Task: estimate the PET-OMAD-S (machine-learned potential) result for Cu3PAs (#25).
Answer: V/N 15.7 A^3/atom

Task: estimate the PET-MAD-S 1.6 (machine-learned potential) result for AlCd (#166).
Answer: V/N 18.9 A^3/atom